Calculated properties

Crystal & Space group & Functional & Result \\
\hline
Fe4CoPdNi2 & P4/mmm & PBE & mass per unit volume 8.596 g/cc; ⟨dNN⟩ 2.504 Å; lattice parameter a 4.284 Å; unit-cell parameter c 5.328 Å; avg. NN distance at the Pd site (10 neighbors) 2.581 Å \\
Ba2Sn3 & Immm, orthorhombic & PBE & density of states within about 0.2 eV of the Fermi energy 0.657 states/eV per atom \\